DFT results

According to r²SCAN, ZrCoGa2Al3 (001) [Cmmm] (no spin) has a surface energy of 1.39 J m⁻².
According to r²SCAN, Mn3B (021) [Cmcm] has a surface energy of 2.22 J m⁻².
At the r²SCAN level, PdHf7O16 (11-2) [Cc] (remark: may be polar) shows a surface energy of 1.67 J m⁻².
According to r²SCAN, TiNiGe (112) [Pnma] (no spin) has a surface energy of 2.04 J m⁻².
According to r²SCAN, CaHf2ZrN4 (01-18) [R-3m] has a surface energy of 1.68 J m⁻².
At the r2SCAN+rVV10 level, Na2CdSe2 (101) [Ibam] shows a surface energy of 0.44 J m⁻².
According to r²SCAN, Mg3Pt3Au2B (10-1) [C2/m] has a surface energy of 1.07 J m⁻².
At the r²SCAN level, Y2ReIr3 (01-12) [R-3m] shows a surface energy of 2.12 J m⁻².
At the r²SCAN level, Hf2TaW3 (10-12) [P-3m1] shows a surface energy of 2.57 J m⁻².
According to r²SCAN, Cu2Te2Se (011) [P-1] has a surface energy of 0.20 J m⁻².
According to r²SCAN, hexagonal Laves phase HfAl2 (11-21) has a surface energy of 1.86 J m⁻².
At the r²SCAN level, FeTaO4 (11-1) [P2/c] shows a surface energy of 0.78 J m⁻².
At the r2SCAN+rVV10 level, CaIn2Se4 (121) [Fddd] shows a surface energy of 0.50 J m⁻².
At the r2SCAN+rVV10 level, the (111) surface of Na6Bi2O [C2/c] shows a surface energy of 0.38 J m⁻².
At the r²SCAN level, Be2Ga2Al4O11 (112) [C2/c] shows a surface energy of 1.79 J m⁻².
According to r²SCAN, TlLaW2O8 (100) [I-4] has a surface energy of 0.60 J m⁻².
At the r²SCAN level, Eu3GaO (010) [Imma] shows a surface energy of 0.74 J m⁻².
According to r²SCAN, the (10-11) surface of Sc2MoAl3 [R-3m] has a surface energy of 1.78 J m⁻².
According to r²SCAN, RuPt (102) [P4/nmm] has a surface energy of 2.22 J m⁻².
At the r2SCAN+rVV10 level, Sr2PdO3 (110) [Pmm2] shows a surface energy of 1.52 J m⁻².
At the r2SCAN+rVV10 level, ZnIn2SnSb4 (211) [I-42m] shows a surface energy of 0.62 J m⁻².
At the r²SCAN level, Ba4SbI5 (100) [C2/m] shows a surface energy of 0.10 J m⁻².
According to r2SCAN+D4, Ge2P2Se6 (110) [P21/c] has a surface energy of 0.20 J m⁻².
At the r²SCAN level, Ir6BeZnGa4 (106) [P4mm] shows a surface energy of 1.86 J m⁻².
According to r²SCAN, a (1-20)-oriented surface of Ba24HgHf5O34(O2) [P1] has a surface energy of 0.62 J m⁻².
At the PBEsol level, Sc2C (0001) [P-3m1] shows a surface energy of 0.99 J m⁻².
At the r²SCAN level, AcWN3 (02-21) [R3c] (remark: may be polar) shows a surface energy of 1.57 J m⁻².
At the r²SCAN level, CaAl2SiC3 (10-11) [P63mc] (remark: may be polar) shows a surface energy of 1.80 J m⁻².
At the r²SCAN level, Y4Ni17Ru3 (11-20) [P-62m] shows a surface energy of 2.09 J m⁻².
According to r²SCAN, HfPd2 (001) [I4/mmm] has a surface energy of 1.70 J m⁻².
At the r²SCAN level, YPt2B (11-21) [P6222] shows a surface energy of 1.75 J m⁻².
According to r²SCAN, Sr3SnSeS3 (21-31) [R3m] has a surface energy of 0.48 J m⁻².